Simulation summary

Q: What does optB88-vdW//rev-vdW-DF2 give for the reaction CO2* → CO* + O* on Al-terminated NiAl(100) (remark: the same calculation in rev-vdW-DF2 missed its lab check)?
A: The activation barrier relative to the adsorbed reactant is 0.56 eV and the transition-state energy relative to the gas-phase reactant is -1.66 eV.

Task: estimate the RPBE//rev-vdW-DF2 result for the elementary step Ir(cod)(ads) → Ir(cyclo[CH2CH2CHCHCH2CHCHCH])(ads) + H(ads) on Ir(100) (cod: 1,5-cyclooctadiene).
Answer: activation barrier relative to the adsorbed reactant 1.19 eV

Q: What does optB88-vdW//rev-vdW-DF2 give for the dissociation of adsorbed MoOCl3 into adsorbed MoCl3 and O on B-precovered Mo(110) (23.2 B atoms per nm²) (slab area 1.12 × 10⁻¹⁴ cm² per cell) (remark: the same calculation in rev-vdW-DF2 missed its lab check on clean surfaces' barriers; the barrier may be too high, as the path starts above the reactants' lowest state)?
A: The activation barrier relative to the adsorbed reactant is 1.03 eV, the transition-state energy relative to the gas-phase reactant is -2.16 eV and the difference in gas-referenced transition-state energy between the covered and clean surfaces (covered − clean) is 2.59 eV.

Task: estimate the optB88-vdW//rev-vdW-DF2 result for CH3CH2OH(a) → CH3CH2O(a) + H(a) on Ru(0001) precovered with 2.9 trimethylenemethane/nm² (1.02 nm² cell, tmm: trimethylenemethane) (remark: the same calculation in rev-vdW-DF2 missed its lab check on clean surfaces' barriers).
Answer: activation barrier relative to the adsorbed reactant 0.80 eV, activation barrier for the back reaction starting from separately adsorbed products 1.14 eV and transition-state energy relative to the gas-phase reactant 0.38 eV

Q: What does rev-vdW-DF2 give for *Ti(CH3) → *Ti(CH2) + *H on the Si/Ti-terminated Ti5Si3(0001) facet (remark: this method missed its lab check; the program warned about an electronic state)?
A: The activation barrier relative to the adsorbed reactant is 0.73 eV.

Q: What does optB88-vdW//rev-vdW-DF2 give for CH3CNCH2_ad → CH3CN_ad + CH2_ad on NiSi(010) (Ni/Si-term., b < a < c) (remark: the same calculation in rev-vdW-DF2 missed its lab check)?
A: The activation barrier relative to the adsorbed reactant is 1.06 eV.

Q: What does rev-vdW-DF2 give for the dissociation step *RhCl(CO) → *RhCl + *CO on O/Rh(211) with 15.0 O atoms per nm² already on the surface (slab area 1.07 × 10⁻¹⁴ cm² per cell) (remark: this method missed its lab check on clean surfaces' barriers; the surface itself rearranges; the layer rearranges into a higher form than its reference, and a lower one may exist; the search may have missed a lower arrangement of the layer)?
A: The activation barrier relative to the adsorbed reactant is 2.31 eV.

Task: estimate the rev-vdW-DF2 result for the reaction Ta((CH3)3CN)(HN(CH3)2)(NH2)* → Ta((CH3)3CN)(NH2)* + HN(CH3)2* on N-terminated ε-TaN(10-11) (remark: this method missed its lab check; the saddle is mainly another motion than the bond's breaking).
Answer: activation barrier relative to the adsorbed reactant 1.38 eV

Q: What does optB88-vdW//rev-vdW-DF2 give for the reaction Ni(CH2CHCH2)(Cp)* → Ni(CH2CCH2)(Cp)* + H* on Si-terminated NiSi2(111) precovered with 5.2 CH3 per nm² (slab area 1.15 × 10⁻¹⁴ cm² per cell) (remark: the same calculation in rev-vdW-DF2 missed its lab check on clean surfaces' barriers; DFT didn't follow the whole path)?
A: The activation barrier relative to the adsorbed reactant is 1.87 eV and the transition-state energy relative to the gas-phase reactant is 0.97 eV.

Task: estimate the r2SCAN+rVV10//rev-vdW-DF2 result for the decomposition SiF2CH3* → CH3* + SiF2* on MoSi2(110) (tetragonal, Mo/Si-terminated) (remark: the same calculation in rev-vdW-DF2 missed its lab check).
Answer: activation barrier relative to the adsorbed reactant 0.97 eV

Task: estimate the r2SCAN+rVV10//rev-vdW-DF2 result for the splitting of adsorbed CH3CCHCCH2 into adsorbed CH2CCHCCH2 and one hydrogen adatom on Al-terminated RuAl(100) with aluminum predeposited at an areal density of 7.4 atoms/nm² (slab area 1.07 × 10⁻¹⁴ cm² per cell) (remark: the same calculation in rev-vdW-DF2 missed its lab check on clean surfaces' barriers).
Answer: activation barrier relative to the adsorbed reactant 1.16 eV, activation barrier for the back reaction starting from separately adsorbed products 1.43 eV and difference in gas-referenced transition-state energy between the covered and clean surfaces (covered − clean) -0.93 eV

Task: estimate the r2SCAN+rVV10//rev-vdW-DF2 result for the reaction Ti(cyclo[CCHCHCHCH])(Cp)* → Ti(Cp)* + cyclo[CCHCHCHCH]* on Si/Ti-terminated C54-TiSi2(131) (axes a < b < c) (remark: the same calculation in rev-vdW-DF2 missed its lab check; an adsorbate's ring lies on the surface, and has nearly left its metal; the saddle has no imaginary mode on a rigid slab).
Answer: activation barrier relative to the adsorbed reactant 0.60 eV

Task: estimate the r2SCAN+rVV10//rev-vdW-DF2 result for CH3NH* → CH2NH* + H* on Pt(111) (remark: the same calculation in rev-vdW-DF2 missed its lab check).
Answer: activation barrier relative to the adsorbed reactant 0.66 eV

Task: estimate the optB88-vdW//rev-vdW-DF2 result for decomposition of adsorbed Hf(NH2)Br2 to adsorbed HfBr2 and adsorbed NH2 on Hf/N-terminated HfN(100) (remark: the same calculation in rev-vdW-DF2 missed its lab check).
Answer: activation barrier relative to the adsorbed reactant 0.95 eV

Q: What does optB88-vdW//rev-vdW-DF2 give for *PF2 → *PF + *F on the Co/Si-terminated CoSi2(110) facet (remark: the same calculation in rev-vdW-DF2 missed its lab check)?
A: The activation barrier relative to the adsorbed reactant is 0.59 eV.

Task: estimate the optB88-vdW//rev-vdW-DF2 result for the reaction SiH3Cl* → SiH3* + Cl* on Si-terminated Mo3Si(110) precovered with 8.9 Cl per nm² (1.35 nm² cell) (remark: the same calculation in rev-vdW-DF2 missed its lab check on clean surfaces' barriers; the saddle has no imaginary mode on a rigid slab; the layer rearranges into a higher form than its reference, and a lower one may exist; DFT didn't follow the whole path).
Answer: activation barrier relative to the adsorbed reactant 2.91 eV and transition-state energy relative to the gas-phase reactant 2.62 eV

Task: estimate the rev-vdW-DF2 result for dissociation of adsorbed Si2Cl6 into 2 SiCl3* on Co/Si-terminated CoSi(100) precovered with 3.4 CO nm⁻² (slab area 1.17 × 10⁻¹⁴ cm² per cell) (remark: this method missed its lab check on clean surfaces' barriers; only an estimate, as no saddle converged).
Answer: activation barrier relative to the adsorbed reactant 0.84 eV and difference in gas-referenced transition-state energy between the covered and clean surfaces (covered − clean) 1.23 eV